MgZr3N (Cmcm), Ti substituting for Zr (15-fold site), 1 in 18 by DFT-PBEsol → ΔE_sub 0.4 eV
orthorhombic Ba2AgIn3Sn4 (#21), aluminum on the tin site (site 1 of 3), 1 of 12 replaced by DFT-PBEsol (remark: doubtful) → ΔE_sub 0.2 eV
monoclinic Al3GaC3 (#6) by DFT-r2SCAN → atomic volume 12 A^3/atom
LaRhGe (C2/m), (001) surface, 20.7 Å film by optPBE-vdW → WF 2.9 eV